PBEsol gives MgZnHF3 (Cmcm, orthorhombic) (remark: doubtful) a hole mass (harmonic mean over directions) of 2.425 m_e. r2SCAN predicts that In3AlGa2P3As3 (P31m, trigonal) has a hole mass (harmonic mean over directions) of 0.187 m_e, a shear modulus (Hill average) of 37.87 GPa, a Young's modulus (Hill average) of 96.02 GPa, a highest zone-centre vibration of the computed cell of 361.6 cm⁻¹, a Poisson's ratio (Hill average) of 0.268 and a Vickers hardness (empirical estimate) of 5.719 GPa. rev-vdW-DF2 predicts that SrCaBr4 (R-3m, rhombohedral) has a hole mass (harmonic mean over directions) of 0.793 m_e. PW91 gives HfSiC2 (P3m1, trigonal) a hole mass (harmonic mean over directions) of 0.942 m_e.